Q: What does DFT-PBEsol give for W3Ag (Fm-3m, No. 225)?
A: The enthalpy of formation is 0.67 eV per atom.